First-principles data

We ran DFT-PBE on zirconium titanium silicide (ZrTiSi2) (space group Pmn2_1) and found that its enthalpy of formation is -0.84 eV atom⁻¹.